bare Co(0001) surface, surface Co atom (bonded to 9 Co, and to N of the adsorbate; 0.2 Å above the adsorbate-free surface's top heavy atom; one of 2 alike) beside intact adsorbed N2O, at a coverage of 1.19/nm² by RPBE ΔSCF on r²SCAN+rVV10 geometries (remark: at best metastable, as a reacted form is lower; about the mean of a spin-split line) => XPS chemical shift of Co 2p3/2 from the substrate component -0.11 eV